Calculated properties

DFT (r2SCAN) run on InGaZnO4 (amorphous, quench rate = 3 K/ps), H atom (neighbours In at 1.79 Å (which has 3 O), Ga at 1.95 Å (4 O); nearest O at 2.27 and 2.58 Å) at an O vacancy holding one H (charge -1; as H on metal; the missing O was bonded to 3 In; nearest metals In at 1.9 Å, In at 1.9 Å, In at 2.0 Å, Zn at 2.9 Å and Ga at 3.5 Å) (remark: such values missed their lab check, which had only other elements; a learned potential made the glass; metals trap two of the electrons, and in HSE06 such forms are almost never as stable as charge +1; includes a lasting rearrangement of the glass) finished: quadrupolar coupling C_Q(²H) = 0.052 MHz, electric-field-gradient (EFG) asymmetry η = 0.33